Computed values

r2SCAN predicts that Sc2Se3 in P-1 has a scandium 3d occupation number per atom of 1.6, a selenium 4p occupation number per atom of 4.7 and a centre of gravity of the occupied Se 4p states with respect to the top of the valence band of -2.36 eV.
r2SCAN predicts that Fe3Pt5 in Cmmm has a d(log moment)/d(log volume) of 0.37 and a bulk modulus −V(∂P/∂V) of 229 GPa.
r2SCAN predicts that Zr2Co2Ge2C in C2/m (remark: metallic, and in good metals electrons carry most of the heat) has a B/G of 1.89, a longitudinal sound velocity v_L of 6.12 km s⁻¹, a transverse wave speed c_T of 3.40 km s⁻¹, an average sound velocity of 3.79 km s⁻¹, a Debye temperature (Θ_D) of 465 K and a minimum lattice thermal conductivity of 1.2 W/m·K.
r2SCAN predicts that YScPTe in R3m has an ε″ (interband, 3 eV) of 8.7 and an ε″ (interband, 5 eV) of 7.3.
r2SCAN predicts that Y2ScAgN in P4/mmm has a real dielectric function ε_1(633 nm) of 6.3 and an imaginary dielectric function ε_2(633 nm) of 8.9.
r2SCAN+rVV10 gives Rb5LaO4 in Pmmn an electron effective mass along a of 0.48 m_0, a m_e* along b of 0.48 m_0 and an electron effective mass along [001] of 0.50 m_0.
r2SCAN gives Y3In2Al in Cmmm an yttrium 4d occupation number per atom of 2.2, an yttrium 4d band centre (filled states only, Fermi level at zero) of -2.09 eV, an indium 5s occupation number per atom of 1.2, an indium 5s band centre (filled states only, Fermi level at zero) of -6.03 eV, an indium 5p occupation number per atom of 2.2 and an indium 5p band centre (filled states only, Fermi level at zero) of -2.37 eV.
r2SCAN gives YNiRu2B in P4/mmm an average atomic basin volume of yttrium from Bader analysis of 13.2 Å3, an average atomic basin volume of nickel from Bader analysis of 13.2 Å3, an average atomic basin volume of ruthenium from Bader analysis of 17.8 Å3 and an average atomic basin volume of boron from Bader analysis of 7.5 Å3.
r2SCAN gives Au4Zn2In in R-3m a gold 5d occupation number per atom of 9.7, a gold 5d band centre (filled states only, Fermi level at zero) of -4.79 eV, a zinc 3d occupation number per atom of 10, a zinc 3d band centre (filled states only, Fermi level at zero) of -7.80 eV, an indium 5s occupation number per atom of 1.4 and an indium 5s band centre (filled states only, Fermi level at zero) of -6.04 eV.
r2SCAN+rVV10 shifted to the HSE06 gap gives CsAuBr2F in I4/mmm an E_onset (direct absorption, α = 10/μm) of 0.45 eV and a maximum theoretical PV efficiency for a 0.5-micrometer-thick absorber (direct absorption only) of 11.2 %.
r2SCAN predicts that Zr12RhIn3 in P4/mmm has an average atomic basin volume of zirconium from Bader analysis of 19.6 Å3, an average atomic basin volume of rhodium from Bader analysis of 26.8 Å3 and an average atomic basin volume of indium from Bader analysis of 28.8 Å3.
r2SCAN gives pyrochlore Lu2Sn2O7 a modulus of rigidity (G) of 105 GPa, a modulus of elasticity of 267 GPa, a Poisson's ratio of 0.27, a mass density of 8.50 g/cm3, a bulk modulus −V(∂P/∂V) of 192 GPa and a universal anisotropy index (5G_V/G_R + K_V/K_R − 6) of 0.07.
r2SCAN gives Y5HfZn6 in Immm an elastic stiffness C11 of 137 GPa, an elastic stiffness C12 of 55.6 GPa, an elastic stiffness C13 of 27.9 GPa, an elastic stiffness C22 of 112 GPa, an elastic stiffness C23 of 49.7 GPa and an elastic stiffness C33 of 138 GPa.
r2SCAN+rVV10 shifted to the HSE06 gap predicts that AgMgGaSe3 in Cm has a RI at 589 nm (along b) of 2.38, a n (λ = 589 nm, E at 48° to a) of 2.72 and a refractive index (589 nm, 23° from c) of 2.82.
r2SCAN+U gives Cs3Na2UCl9 in P-3m1 a heat of formation of -2.20 eV atom⁻¹.
r2SCAN+rVV10 gives C14H13BrN2O2S in P-1 a mean Bader charge on carbon atoms of 0.01 e, a mean Bader charge on hydrogen atoms of 0.10 e, a mean Bader charge on oxygen atoms of -1.38 e, a mean Bader charge on nitrogen atoms of -0.88 e, a mean Bader charge on sulfur atoms of 3.15 e and a mean Bader charge on bromine atoms of -0.09 e.
r2SCAN gives Ba6RhPt2 in Pnnm a heat of formation of -0.54 eV atom⁻¹.
r2SCAN gives YGe2 in Cmmm an unscreened intraband plasma energy of 3.68 eV, a minimum Drude plasma frequency over polarization directions of 2.93 eV, a lowest plasmon energy of 15.93 eV, a plasmonic quality factor −ε_1/ε_2 at 633 nm of 0.29, a solar absorptance at zero transmittance of 39 % and a visible light transmittance of a 10 nm film of 23 %.
r2SCAN predicts that TiTa3Mo2 in P4/mmm has a DOS at E_F with SOC of 1.02 per eV per atom.
r2SCAN gives Ta3Ir4Zn in P4/mmm an average atomic basin volume of tantalum from Bader analysis of 12.5 Å3, an average atomic basin volume of iridium from Bader analysis of 18.7 Å3 and an average atomic basin volume of zinc from Bader analysis of 10.2 Å3.
r2SCAN shifted to the HSE06 gap predicts that Ge2ON2 in Cc has a refractive index at 589 nm for light polarized almost perpendicular to the bc plane of 1.95, a RI at 589 nm (along b) of 2.00 and a refractive index (589 nm, 7° from c) of 2.04. When Ge2ON2 (phase not stated) is measured, the refractive index is 1.8 (film, GeO2 layer nitrided by long ammonia anneal).
r2SCAN+rVV10 predicts that C16H12N2S2 in P21/m has an electric field gradient V_zz at N of -10.2 ×10²¹ V/m², an EFG asymmetry parameter η at the N site of 0.27, a magnitude of the N quadrupole coupling constant of 5.03 MHz, a highest N NQR frequency of 4.11 MHz, an electric field gradient V_zz at S of -22.0 ×10²¹ V/m² and an EFG asymmetry parameter η at the S site of 0.85.
r2SCAN shifted to the HSE06 gap gives BaCl2F8 in I-4 a n_o(589 nm) of 1.80 and a n_c(589 nm) of 1.57.
r2SCAN predicts that Am(HF)(BF4)2F in P21/m has a NN H–F separation of 0.96 Å, a NN B–F separation of 1.35 Å and a NN Am–F separation of 2.24 Å.
r2SCAN+rVV10 predicts that NH3BH3 in Cmc21 has a mean Bader charge on nitrogen atoms of -1.31 e, a mean Bader charge on hydrogen atoms of -0.10 e and a mean Bader charge on boron atoms of 1.93 e.
r2SCAN+rVV10 gives InSbSeS2 in P21/m an indium 5s occupation number per atom of 1.0, a centre of gravity of the occupied In 5s states with respect to the top of the valence band of -6.11 eV, an indium 5p occupation number per atom of 1.5, an antimony 5s occupation number per atom of 1.9, a centre of gravity of the occupied Sb 5s states with respect to the top of the valence band of -8.15 eV and an antimony 5p occupation number per atom of 2.4.
r2SCAN+rVV10 gives CsGdPo2 in R-3m a cesium 5p occupation number per atom of 6.0, a centre of gravity of the occupied Cs 5p states with respect to the top of the valence band of -9.00 eV, a gadolinium 5d occupation number per atom of 1.8, a centre of gravity of the occupied Gd 5d states with respect to the top of the valence band of -2.07 eV, a gadolinium 4f occupation number per atom of 7.1 and a centre of gravity of the occupied Gd 4f states with respect to the top of the valence band of -5.41 eV.
r2SCAN predicts that Zr2Pd3Zn in P4mm has an atomic volume of 17.1 Å³ per atom.
r2SCAN+rVV10 gives C13H8AgF3N4O3S2 in P-1 a bulk modulus B of 24 GPa.
r2SCAN+U predicts that Magnéli phase W10O29 has a heat of formation of -2.18 eV atom⁻¹. Experiment gives it a formation enthalpy of -16200 kJ/mol for W20O58 (monoclinic).
r2SCAN gives Sc12Co6Cu in Im-3 a heat of formation of -0.13 eV atom⁻¹.
r2SCAN predicts that LaNi2Sn2 in P4/nmm has a mass density of 8.07 g/cm3.